Computed values

Q: What does ωB97M-V//ωB97X-D3(BJ) give for the gas-phase ligand exchange SiH2(CH3)2 + SiH4 → SiH3CH3 + SiH3CH3?
A: The κ_Eck at 100 °C for the highest-lying TS is 1.2, the κ_Eck at 200 °C for the highest-lying TS is 1.1, the κ_Eck at 300 °C for the highest-lying TS is 1.1 and the κ_Eck at 400 °C for the highest-lying TS is 1.1.

Task: estimate the ωB97M-V//ωB97X-D3(BJ) result for the gas-phase ligand exchange WH(CH3)5 + SiH4 → WH2(CH3)4 + SiH3CH3.
Answer: κ_Eck at 100 °C for the highest-lying TS 1, κ_Eck at 200 °C for the highest-lying TS 1, κ_Eck at 300 °C for the highest-lying TS 1 and κ_Eck at 400 °C for the highest-lying TS 1

Q: What does ωB97M-V//ωB97X-D3(BJ) give for the gas-phase ligand-exchange reaction InF3 + SiCl(CH3)3 → InClF2 + SiF(CH3)3?
A: The κ_Eck at 100 °C for the highest-lying TS is 1, the κ_Eck at 200 °C for the highest-lying TS is 1, the κ_Eck at 300 °C for the highest-lying TS is 1 and the κ_Eck at 400 °C for the highest-lying TS is 1.

Task: estimate the ωB97M-V//ωB97X-D3(BJ) result for the gas-phase proton-transfer reaction MoO2Br2 + CH3SH → MoO2(CH3S)Br + HBr.
Answer: κ_Eck at 100 °C for the highest-lying TS 1.1, κ_Eck at 200 °C for the highest-lying TS 1, κ_Eck at 300 °C for the highest-lying TS 1 and κ_Eck at 400 °C for the highest-lying TS 1